Computed values

- Fe adatom defect in free-standing monolayer WSe₂ (2H phase): HSE most stable charge state for EF at midgap 1 e, maximum stable defect charge q_max 1 e, lowest thermodynamically stable charge state 0.00 e